First-principles data

When ZnRbPO<sub>4</sub> (P2<sub>1</sub>) is calculated with r2SCAN, the bulk modulus B is 42 GPa. We ran r2SCAN on Ba2Pd6CuGe (C2/m) and found that its imaginary part of the interband dielectric function at 3 eV is 11 and its imaginary part of the interband dielectric function at 5 eV is 4.5.